Simulation summary

* Ga-Zn-O in the amorphous phase (Ga:Zn at. ratio 2:1), Ga atom (bonded to 4 O; 3.43 Å from the defect) at an O vacancy holding one H (charge -1; as H on metal; the missing O was bonded to 3 Ga; nearest metals Ga at 1.6 Å, Ga at 1.7 Å, Ga at 2.2 Å, Zn at 3.3 Å and Ga at 3.5 Å): r²SCAN (remark: not checked against measurements; a learned potential made the glass; metals trap two of the electrons; without the cell's charged background, about 0.2 eV higher per unit of positive charge; with the core hole its sign may differ) initial-state Ga 1s core-level shift (CLS) from the mean Ga binding energy in the defect-free film -0.19 eV, Ga 1s binding energy shift without final-state effects, relative to the same atom in the absence of the defect 0.07 eV
* one additional O atom incorporated in an amorphous NbN matrix, in one cell, at the highest saddle of the easiest endless path, with nearby atoms Nb 2.16, Nb 2.19, Nb 2.23, N 2.42, Nb 2.51, Nb 2.62, Nb 2.70 Å away: r²SCAN (remark: a learned potential made the glass) lowest of three O normal-mode frequencies (imaginary), host fixed 161 cm^-1, O vibrational frequency (host atoms fixed, middle of three modes) 439 cm^-1, frequency of the highest of three localized O vibrations with the host held fixed 516 cm^-1
* orthorhombic GeSe, interstitial Mn, best-case growth conditions for incorporation, μ_Mn = -1.54 eV with the elemental standard state as zero: r2SCAN+rVV10 with HSE06 band edges (remark: a lower state may be missing; not checked against measurements) formation energy at the VBM for charge state +3 1.15 eV, formation energy at the VBM for charge state +2 0.98 eV, formation energy at the VBM for charge state +1 1.71 eV, formation energy at the VBM for charge state 0 2.41 eV, formation energy at the VBM for charge state -2 5.23 eV, formation energy at the VBM for charge state -3 7.08 eV
* F on O's site in amorphous In-Ga oxide (In:Ga = 1:2), at an O site originally bonded to Ga at 1.81 Å, Ga at 1.86 Å, In at 2.06 Å: HSE (remark: a learned potential made the glass; not checked against measurements; one site in one model) Fermi level, counted upwards from the conduction band minimum, at which the ion takes two electrons and parts into a neutral O vacancy and a distant ion (charge +1) 0.34 eV
* extra Sr atom in methyl-doped organosilicate glass (SiCOH) at one CH3 to three Si, charge state +2, averaged over cells: DD-PBE0 on r2SCAN geometries (remark: not checked against measurements; the glass is a bond-switching model) barrier for 10 Å migration out of its deepest site 1.21 eV
* Na at the coincidence interface of Cu(111) with bcc Ta(110), substitution on the most open Cu site at one solute atom per 0.78 nm², 14:10 surface-cell supercell, twisted 10.2°, Ta strained by 3.1% and -2.7%: r²SCAN (remark: not checked against measurements; an idealized interface, with no sites tried inside the Ta) dopant or impurity segregation energy, bulk Cu substitutional site as zero (negative if trapped) 0.21 eV
* bare Ru(0001), band of the symmetric W-C stretch of C bonded to O and W (one mode per cell) at the reacting site after the step W(CO)6 → W(CO)5* + CO*, 1.0 nm² cell: rev-vdW-DF2 (remark: not checked against measurements; the product may have lower forms) infrared intensity I_⊥ (per cell, field perpendicular to the surface plane) 2.7 km/mol
* alpha-Al2O3 (R-3c), C on Al's site next to Ga on Al's site, charge +2, C1 symmetry: r²SCAN interatomic distance d_C–O from the defect C, averaged over 3 adjacent O atoms 1.297 Å, net integrated spin magnetization 1 Bohr magnetons
* clean (110)-oriented In0.5Ga0.5As surface, Cl atom (bonded to Hf; one of 2 alike) of intact adsorbed HfCl4, adsorbate coverage of 0.69 per nm²: PBEsol ΔSCF on r2SCAN+rVV10 geometries (remark: not checked against measurements; the alloy is an ordered stand-in) Cl 2p3/2 BE shift (reference: Cl attached to Hf in HfCl4 vapor) -2.56 eV
* wurtzite AlN (P63mc), Ge on Al's site next to a vacancy of Al, charge 0, spin 1, about C1 symmetry, nucleus: Al with 4 N at 1.87 to 1.91 Å, 4.6 Å from the atom with the most spin: r2SCAN on HSE06 geometries aluminum-27 nuclear quadrupole coupling eQV_zz/h 4.74 MHz, Voronoi spin population of the atom -0.002 electrons
* Rh atom dissolved interstitially in amorphous TiO2, defect charge +2, E_F at mid-gap, mean over cells (lowest-energy site in each): PBEsol on r2SCAN geometries (remark: not checked against measurements; a learned potential made the glass) solution energy relative to bulk Rh 0.51 eV, solution energy relative to a free rhodium atom -6.16 eV
* Ge(111), with one H on each top Ge atom, etch step (*Ge)Ge(OH)3 + H2O(g) + NH3(g) → *GeH + Ge(OH)4(g) + NH3(g) (H2O breaking the last Ge-Ge back bond, with NH3 as the proton's relay; once the site has reacted with 2 H2O), 1.25 nm² cell: HSE06-D3(BJ)//r2SCAN+rVV10 (remark: not checked against measurements; may include the relief of strain in an etched pit) net energy change from isolated reactants to isolated products 0.08 eV, energy change on forming the adsorbed products from the separated reactants -0.64 eV, combined desorption energy of the two volatile products 0.71 eV
* InAl3P4 (P-43m), interstitial Pt, an ordered alloy: G₀W₀@r2SCAN + r2SCAN relaxation energies (remark: a lower state may be missing; spin-orbit coupling matters here, and is left out; less sure for a partly filled d or f shell; a charge may not be stable; the host's gap may be too narrow; not converged with the cell's size; not checked against measurements) (1+/2+) charge transition level above the VBM 0.24 eV
* rutile O2Ti, Mg at the Ti position complexed with Mg at the Ti position, charge -1, spin 1/2, about C1 symmetry, nucleus: Mg with 6 O at 1.90 to 2.07 Å, part of the defect, 2.07 Å from the atom with the most spin: HSE (remark: this charge is never the stable one; the isotropic part lacks core polarization) isotropic hyperfine constant a(²⁵Mg) 1.77 MHz, anisotropic ²⁵Mg hyperfine coupling constant b (A∥ = a + 2b) -0.24 MHz
* amorphous In-Ga-Zn oxide (In:Ga:Zn = 1:3:6), O atom (bonded to 1 In and 3 Zn; 3.27 Å from the defect) at an O vacancy with one H 4.0 Å away (charge -1; as H on metal; the missing O was bonded to 2 Ga and 2 Zn; the metals nearest to the vacant site are Ga at 1.3 Å, Zn at 1.8 Å, Zn at 2.0 Å, Zn at 3.1 Å and Ga at 3.6 Å): r²SCAN (remark: not checked against measurements; a learned potential made the glass; metals trap two of the electrons, and in HSE06 such forms are almost never as stable as charge +1; includes a lasting rearrangement of the glass; without the cell's charged background, about 0.2 eV higher per unit of positive charge; with the core hole its sign may differ) initial-state O 1s core-level shift (CLS) from the mean O binding energy in the defect-free film 0.55 eV, O 1s binding energy shift without final-state effects, relative to the same atom in the absence of the defect -0.17 eV
* Si on Hf's site near the interface of monoclinic HfO2(001) on amorphous SiO2, 5.8 Å into the monoclinic HfO2 from interface 1, at a site bonded to 7 O: TASK (remark: one site in one model; its depth differs with its charge; the same calculation in HSE06 missed its lab check) defect effective U parameter centered on charge state 0 4.55 eV
* normal spinel Al2MgO4, W at the Mg position: HSE (remark: a further charge may be stable) maximum stable charge state 4 e, q_min (lowest stable charge state) -2 e
* Si(100)-(2×1), with one NH2 and one H on each dimer, and every NH2 on the same side of the row, band of the antisymmetric C-H stretch of CH3 bonded to N (the higher in wavenumber of 2 such; 3 modes per cell) at the reacting site after the step N-H* + Hf(NEtMe)4 → N-Hf(NEtMe)3* + HNEtMe, 1.2 nm² cell: rev-vdW-DF2 (remark: the product may have lower forms) d_avg of the bonds involved in the stretching mode 1.104 Å
* alpha-cristobalite SiO2 (101) surface carrying 4.9 × 10¹⁴ single silanols/cm², band of the symmetric N-H stretch of NH2 bonded to Hf (one mode per cell) at the reacting site after the step O-HfBr3* + NH3 → O-HfBr2(NH2)* + HBr (earlier: HfBr4 binds at O-H and loses Br as HBr), supercell cross-section 1.6 nm²: GGA-PBEsol (remark: another conformer than in r2SCAN+rVV10; the product may have lower forms) d_avg of the bonds involved in the stretching mode 1.025 Å
* H substituting for one Sc atom at a depth of 2.6 Å in Sc-terminated ScSi(010), axes c < a < b, H sits at the side of the vacancy, whose formation is included: RPBE on rescaled rev-vdW-DF2 geometries (remark: the same calculation in rev-vdW-DF2 missed its lab check on pure metals; run without spin, though it may be magnetic) energy to substitute H for Sc, with H from ½ H2(g) and Sc returned to Sc(s) 2.92 eV, energy of the impurity at this site relative to the same kind of site 4.8 Å deep (negative means more stable here) -0.13 eV
* diamond (C), Na substitutional, spin-polarized, total moment 3 μB at charge state 0 and 2 μB at charge state -1: r²SCAN (remark: the spin is unsure) generalised configuration coordinate offset ΔQ between the 0 and -1 charge states 0.83 amu^½ Å, peak atomic displacement for the 0/-1 charge-state pair 0.15 Å
* W substituting for Si at the Σ11 (113)[1-10] symmetric tilt grain boundary in fluorite NiSi2, substituting for Si on the boundary plane, one solute atom per 0.72 nm²: r²SCAN (remark: not checked against measurements) segregation energy from its most stable form, off the lattice sites beside an empty Si site, in bulk NiSi2 (negative if bound) -0.75 eV
* Ge-Si bond breaking by HF(aq) plus H3O⁺(aq) in SiGe modeled as a GeH3-SiH3 cluster, explicit solvation by 3 extra waters, 1 molar etchant in preassociated form, direct channel, not via an adduct: ωB97M-V/SMD//B3LYP-D4 (remark: this method missed its lab check) free energy of the pre-reaction complex with respect to the isolated reactants at 25 °C 31.6 kJ mol⁻¹, ΔG‡ relative to separated reactants (Ge–F forming, Ge–Si breaking, 3 H transfers, 25 °C) 190.7 kJ mol⁻¹, ΔG_PC relative to isolated reactants (T = 25 °C) 0.8 kJ mol⁻¹
* the aqueous cleavage of the Si-C bond of Si(OH)F2-CH3 (a cluster model of a low-k organosilicate) by two HF, 3 further explicit waters, etchant at 1 mol/L, its parts already together, associative path: r2SCAN-D4/SMD//B3LYP-D4 (remark: this method missed its lab check; the change with temperature is unreliable; B3LYP-D4 and ωB97M-V disagree, so the saddle may be misplaced) base-10 logarithm of the per-bond Eyring rate in s⁻¹ at 80 °C and a pre-associated etchant concentration of 1 mol L⁻¹ -7.3
* a-Si3N4 with 4.3 NH2/nm² and 4.3 NH/nm², etch step (*N)SiF3 + HF(g) + HF(g) → *NH + HF(g) + SiF4(g) (HF breaking the last Si-N back bond, with a second HF as the proton's relay; once the site has reacted with 2 HF), at the silicon atom originally bound to fluorine at 1.57, 1.58 and 1.59 Å and to nitrogen at 1.68 Å, with the 1.68 Å bond being cleaved, 1.16 nm² slab model: r2SCAN+rVV10 (remark: one patch of a glass that a learned potential made; one site of one small amorphous model; the reference surface relaxed to a lower form; the saddle covers only a later part of the step; the surface is metastable, as it has a lower form) Si-F distance at the transition state (a bond that the reaction forms) 2.49 Å, F-H distance at the transition state (a bond that the reaction forms) 1.22 Å, N-H distance at the transition state (a bond that the reaction forms) 1.02 Å, F-H bond length at the saddle point, shorter of two broken bonds 1.08 Å, F-H distance at the TS (longer of the two bonds cleaved) 1.72 Å, scissile Si–N bond length in the transition structure 3.83 Å
* ferroelectric orthorhombic HfO2, Ti at the Hf position complexed with interstitial H, charge 0, spin 1/2, about C1 symmetry, nucleus: H with 1 O at 0.97 Å, 1 Ti at 2.30 Å and 1 Hf at 2.43 Å, part of the defect, 2.3 Å from the atom with the most spin: HSE (remark: the electron may be partly the host's own) ¹H HFC A_xx (principal value of smallest magnitude) -2.22 MHz, ¹H principal hyperfine coupling constant (intermediate in magnitude) -3.11 MHz, largest-magnitude eigenvalue of A(¹H) 18.1 MHz
* bare GaN(10-10), ordered monolayer of the thiol C11H22S (R-SH → RS* + H*, R = undec-10-enyl, H* on a surface anion): r2SCAN+rVV10 on rev-vdW-DF2 geometries (remark: not checked against measurements; a small difference, which magnifies errors) grafting energy per additional molecule between grafting densities of 2.43 and 3.04 nm⁻² (negative = favourable) -4.3 eV, grafting energy per additional molecule between grafting densities of 3.04 and 4.06 nm⁻² (negative = favourable) -3.5 eV
* S at the coincidence interface of Ir(111) with N-terminated WC-type TaN(0001), substituting on the most compressed Ir site, one solute atom per 1.02 nm², matched at 16:13 surface cells, rotated by 13.9°, TaN strained by 2.7% and 2.7%: r²SCAN (remark: not checked against measurements; an idealized interface, with no sites tried inside the TaN) dopant or impurity segregation energy, bulk Ir substitutional site as zero (negative if trapped) -1.30 eV
* monoclinic HfO2(010) sandwiched between Mo(110) electrodes with 5.6 additional O atoms/nm², O atom (bonded to 2 Hf at 2.10 to 2.11 Å and 2 Mo at 2.12 to 2.18 Å; 2.6 Å from the defect's centre; 1.7 Å into the monoclinic HfO2(010) from the electrode's outer plane) at interstitial O (1.5 Å outside the electrode's outer plane) in a stack: r²SCAN (remark: one small model of the interface) Bader atomic charge Q_B(O) in the electronic ground state -1.28 e, electron gain on the core-hole atom in bands within about 1 eV of the Fermi level -0.02
* reaction Rh(acac)(cod)* → Rh(acac)* + cod* on Rh(211) precovered with 7.3 CO per nm², 1.78 nm² cell, acac: acetylacetonate, cod: 1,5-cyclooctadiene: harmonic transition-state theory on RPBE//rev-vdW-DF2 (remark: DFT didn't follow the whole path; may be too fast, as any rise to the separated fragments isn't counted) log₁₀ of the reaction probability per gas-surface collision at 300 °C, without blocking by the layer -57.0
* first transition state of Al-P bond breaking in the aqueous etching of AlP by HF (modeled with the Al(OH)2(H2O)-PH2 cluster), 3 further explicit waters, etchant at 1 mol/L, a path on which the metal first binds the new group; at this point: Al-F forms and 3 H transfers: B3LYP-D4/C-PCM length of the Al–P bond to the leaving group 2.361 Å, unsigned wavenumber of the imaginary mode 64 cm^-1, Al···F distance for the bond being formed 2.676 Å, ∠(incoming group···central atom–leaving group) 80 deg
* gaseous SiCl3(NHtBu), name: (tert-butylamino)trichlorosilane: G0W0@ωB97X-D3(BJ)//ωB97X-D3(BJ) E_B of occupied level 7 (numbered from the HOMO, degenerate levels grouped) 12.6 eV, E_B of occupied level 8 (numbered from the HOMO, degenerate levels grouped) 13.6 eV, E_B of occupied level 9 (numbered from the HOMO, degenerate levels grouped) 13.9 eV, E_B of occupied level 10 (numbered from the HOMO, degenerate levels grouped) 14.2 eV, E_B of occupied level 11 (numbered from the HOMO, degenerate levels grouped) 14.5 eV, E_B of occupied level 12 (numbered from the HOMO, degenerate levels grouped) 15.0 eV